DFT results

Formula	Symmetry	Theory	Formation energy [eV/atom]
Li6Sn	R-3m	PBE	-0.25
Al3MgLa2	R-3m, no. 166	r2SCAN	-0.45